First-principles data

| compound | symmetry | functional | result |
|---|---|---|---|
| monoclinic C₁₄H₁₀F₂N₂O₂ | P2₁/c, #14 | r²SCAN+rVV10 | effective mass of holes in the b direction 3.5 m_e; hole mass along the a-axis 8.2 m_e |
| orthorhombic Hg₂CdTe₂S | Cmc2₁, #36 | r²SCAN+rVV10 | hole mass along the a-axis 0.59 m_e; effective mass of holes in the b direction 0.74 m_e; effective mass of holes in the c direction 1.1 m_e |
| Nb3Se5Cl7 | P21/m | r²SCAN+rVV10 | effective mass of holes in the b direction 1.2 m_e; hole mass along the a-axis 1.2 m_e |
| K2BaCe3O8 | R3m | r2SCAN | ab-plane hole mass 3.6 m_e; effective mass of holes in the c direction 18 m_e |
| trigonal Cr₃TeBr₇ | P3m1, #156 | r²SCAN+U+rVV10 | ab-plane hole mass 7.6 m_e; effective mass of holes in the c direction 1.4 m_e |
| tetragonal K₂ScAlO₄ | I4̄, #82 | r2SCAN | ab-plane hole mass 2.9 m_e; effective mass of holes in the c direction 5.8 m_e |
| monoclinic NiV₂O₆ | C2/m, #12 | r²SCAN+U | hole mass along the a-axis 1.6 m_e; effective mass of holes in the b direction 7.2 m_e; m_h* (⊥ ab plane) 19 m_e |
| monoclinic C₂H₈BiGeNS₄ | P2₁, #4 | r²SCAN+rVV10 | effective mass of holes in the b direction 1.2 m_e; hole mass along the a-axis 2.3 m_e |